r2SCAN run on amorphous InGaZnO4, In atom (neighbours O at 2.11, 2.12, 2.12, 2.20, 2.26 and 2.34 Å; nearest metal In at 3.16 Å; 4.02 Å from the defect) at an O vacancy holding two H (charge +1; as one H on metal and a hydroxyl; the missing O was bonded to 1 In and 2 Ga; nearest metals Ga at 2.0 Å, Ga at 2.2 Å, In at 2.3 Å, Zn at 2.9 Å and Zn at 3.0 Å) (remark: a learned potential made the glass; it may ionize in a larger cell; this form is never the stable one in HSE06) finished: s-like net spin within the atom's PAW radius = 0.005 electrons, p-orbital spin population in the atom's PAW sphere = 0.001 electrons, d spin density integrated over the atom's PAW sphere = 0.000 electrons
r2SCAN+rVV10 run on α-quartz SiO2(0001) with 9.7 geminal silanols per nm², etch step (*O)Si(OH)3 + H2O(g) + NH3(g) → *OH + NH3(g) + Si(OH)4(g) (H2O breaking the last Si-O back bond, with NH3 as the proton's relay; once the site has reacted with 1 H2O), 1.44 nm² cell finished: ZPE correction to Ea (adsorbed state → TS) = -0.04 eV, ZPE correction to the transition-state energy relative to the separated reactants = 0.17 eV, E_coads(with ZPE) − E_coads(without ZPE) for both molecules before reaction = 0.20 eV
transition-state theory on rev-vdW-DF2//r2SCAN+rVV10 run on Si(100)-(2×1), with one OH and one H on each dimer, and every OH on the same side of the row, MoO2Cl2 adsorbed on a full inhibitor layer of (dimethylamino)trimethylsilane (bound by SiMe3(NMe2) + H* → SiC3H9* + C2H7N; 3.4 per nm²), 1.18 nm² cell, gas at 10 Pa (remark: not checked against measurements; with estimated vibrations) finished: log10(equilibrium coverage) of the molecularly adsorbed species at 400 °C, as a fraction of sites and with reactions neglected = -11.2
r2SCAN+rVV10 run on clean TiN(100) surface, reaction toluidine → C7H8N* + H* (by N-H scission, with the H going to the surface's N; toluidine = p-toluidine), 1.16 nm² cell finished: transition-state Bader charge of the reacting Ti atom = 1.88 e, transition-state Bader charge of the reacting H atom = 0.48 e